Computed values

At the PBEsol level, Al2O3 (aluminium oxide) [R-3c, rhombohedral] (α-Al2O3 structure type, shear plane (0001), shear direction [2-1-10], other σij = 0) shows a shear stress (true) at 18.6% applied shear strain of 18.8 GPa, a shear stress (true) at 19.2% applied shear strain of 18.8 GPa, a shear stress (true) at 20.1% applied shear strain of 18.4 GPa and a shear stress (true) at 21% applied shear strain of 17.6 GPa.
According to r2SCAN, an ordered alloy with Ga on 1 of 2 Al sites in AlN [P63mc] (wurtzite structure, neutral AlGaN2 cell of symmetry P3m1, Ga fills whole (0001) planes, in shear on (10-10) along [-12-10], other stresses relaxed) has a shear stress (true) at 21% applied shear strain of 19.7 GPa, a shear stress (true) at 24.5% applied shear strain of 20.6 GPa, a shear stress (true) at 28% applied shear strain of 20.4 GPa and a shear stress (true) at 31.5% applied shear strain of 18.8 GPa.
According to RPBE, SiC (carborundum) [F-43m, cubic] (shear plane (111), shear direction [1-10], remaining stresses zero) has a shear stress (true) at 1.4% applied shear strain of 2.10 GPa, a shear stress (true) at 3.5% applied shear strain of 5.23 GPa, a shear stress (true) at 7% applied shear strain of 10.2 GPa, a shear stress (true) at 10.5% applied shear strain of 14.9 GPa, a shear stress (true) at 14% applied shear strain of 19.0 GPa and a shear stress (true) at 17.5% applied shear strain of 22.5 GPa.
According to RPBE, W (wolfram) [Im-3m, cubic] (shear plane (110), shear direction [001], remaining stresses zero) has a shear stress (true) at 21% applied shear strain of 23.2 GPa, a shear stress (true) at 24.5% applied shear strain of 25.5 GPa, a shear stress (true) at 28% applied shear strain of 26.6 GPa, a shear stress (true) at 31.5% applied shear strain of 27.2 GPa, a shear stress (true) at 35% applied shear strain of 26.7 GPa and a shear stress (true) at 38.5% applied shear strain of 24.8 GPa.
At the PBEsol level, an ordered alloy with arsenic at a site fraction x = 1/16 on the silicon sublattice of Si (elemental silicon) [Fd-3m, cubic] (charge-neutral Si15As cell with F-43m symmetry, sheared on the (111) plane in the [11-2] direction, remaining stresses relaxed to zero) shows a shear stress (true) at 21% applied shear strain of 5.35 GPa, a shear stress (true) at 24.5% applied shear strain of 5.72 GPa, a shear stress (true) at 28% applied shear strain of 5.85 GPa, a shear stress (true) at 31.5% applied shear strain of 5.97 GPa, a shear stress (true) at 35% applied shear strain of 5.91 GPa and a shear stress (true) at 38.5% applied shear strain of 5.60 GPa.
At the RPBE level, Pt (platinum) [Fm-3m, cubic] (shear plane (110), shear direction [001], remaining stresses zero) (remark: sensitive to the electronic smearing; past the first instability in r2SCAN) shows a shear stress (true) at 21% applied shear strain of 5.03 GPa.
According to RPBE, Rh (metallic rhodium) [Fm-3m, cubic] (relaxed (111)[11-2] shear, constant hydrostatic P = 4 GPa, stress and strain measured from the pressurized state) has a shear stress (true) at 1.4% applied shear strain of 1.84 GPa, a shear stress (true) at 3.5% applied shear strain of 4.43 GPa, a shear stress (true) at 7% applied shear strain of 8.10 GPa, a shear stress (true) at 10.5% applied shear strain of 10.6 GPa, a shear stress (true) at 12.2% applied shear strain of 11.4 GPa and a shear stress (true) at 14% applied shear strain of 11.8 GPa.
According to PBEsol, TiN (titanium(III) nitride) [Fm-3m, cubic] (shear plane (110), shear direction [001], remaining stresses zero) has a shear stress (true) at 1.4% applied shear strain of 2.48 GPa, a shear stress (true) at 3.5% applied shear strain of 6.14 GPa, a shear stress (true) at 7% applied shear strain of 12.1 GPa, a shear stress (true) at 10.5% applied shear strain of 18.2 GPa, a shear stress (true) at 14% applied shear strain of 24.4 GPa and a shear stress (true) at 17.5% applied shear strain of 30.8 GPa.
At the r2SCAN level, RuAl (ruthenium monoaluminide) [Pm-3m, cubic] (relaxed shear on the (110) plane in the [001] direction at a fixed hydrostatic pressure of −2 GPa, stress and strain measured from equilibrium at that pressure) (remark: run without spin, though a magnetic state lies lower at the highest stress; past the first instability in r2SCAN) shows a shear stress (true) at 21% applied shear strain of 18.1 GPa, a shear stress (true) at 22.7% applied shear strain of 18.2 GPa, a shear stress (true) at 24.5% applied shear strain of 18.1 GPa and a shear stress (true) at 28% applied shear strain of 17.6 GPa.
At the RPBE level, MgO (magnesium monoxide) [Fm-3m, cubic] (shear plane (001), shear direction [110], remaining stresses zero) shows a shear stress (true) at 1.4% applied shear strain of 1.93 GPa, a shear stress (true) at 3.5% applied shear strain of 4.80 GPa, a shear stress (true) at 7% applied shear strain of 9.39 GPa, a shear stress (true) at 10.5% applied shear strain of 13.5 GPa, a shear stress (true) at 14% applied shear strain of 16.9 GPa and a shear stress (true) at 17.5% applied shear strain of 19.4 GPa.
At the r2SCAN level, GaN (gallium mononitride) [P63mc, hexagonal] (wurtzite, (0001)[1-100] shear, all other stress components relaxed) shows a shear stress (true) at 35.9% applied shear strain of 20.9 GPa and a shear stress (true) at 36.8% applied shear strain of 19.5 GPa.
At the RPBE level, Al (aluminium) [Fm-3m, cubic] (shear plane (110), shear direction [001], remaining stresses zero) shows a shear stress (true) at 1.4% applied shear strain of 0.45 GPa, a shear stress (true) at 3.5% applied shear strain of 1.13 GPa, a shear stress (true) at 7% applied shear strain of 2.25 GPa, a shear stress (true) at 10.5% applied shear strain of 3.38 GPa, a shear stress (true) at 14% applied shear strain of 4.43 GPa and a shear stress (true) at 17.5% applied shear strain of 5.44 GPa.
At the r2SCAN level, an ordered alloy with gallium at a site fraction x = 1/4 on the indium sublattice of InP (indium monophosphide) [F-43m, cubic] (charge-neutral In3GaP4 cell with P-43m symmetry, sheared on the (111) plane in the [11-2] direction, remaining stresses relaxed to zero) shows a shear stress (true) at 1.4% applied shear strain of 0.43 GPa, a shear stress (true) at 3.5% applied shear strain of 1.01 GPa, a shear stress (true) at 7% applied shear strain of 1.90 GPa, a shear stress (true) at 10.5% applied shear strain of 2.68 GPa, a shear stress (true) at 14% applied shear strain of 3.31 GPa and a shear stress (true) at 17.5% applied shear strain of 3.84 GPa.
According to PBEsol, an ordered alloy with silicon at a site fraction x = 1/2 on the germanium sublattice of Ge (germanium) [Fd-3m, cubic] (charge-neutral GeSi cell with F-43m symmetry, sheared on the (111) plane in the [11-2] direction, remaining stresses relaxed to zero) has a shear stress (true) at 35% applied shear strain of 5.42 GPa.
According to r2SCAN, Ta (elemental tantalum) [Im-3m, cubic] (shear plane (123), shear direction [11-1], remaining stresses zero) has a shear stress (true) at 24.5% applied shear strain of 9.40 GPa, a shear stress (true) at 24.9% applied shear strain of 9.21 GPa, a shear stress (true) at 25.4% applied shear strain of 9.00 GPa and a shear stress (true) at 26.2% applied shear strain of 8.13 GPa.
According to PBEsol, GaAs [F-43m] (under a constant hydrostatic tension of 2 GPa, in shear on (111) along [11-2], other stresses relaxed, stress and strain counted from the hydrostatic state) has a shear stress (true) at 21% applied shear strain of 4.81 GPa, a shear stress (true) at 24.5% applied shear strain of 5.10 GPa, a shear stress (true) at 28% applied shear strain of 5.22 GPa, a shear stress (true) at 31.5% applied shear strain of 5.24 GPa, a shear stress (true) at 35% applied shear strain of 5.18 GPa and a shear stress (true) at 38.5% applied shear strain of 5.08 GPa.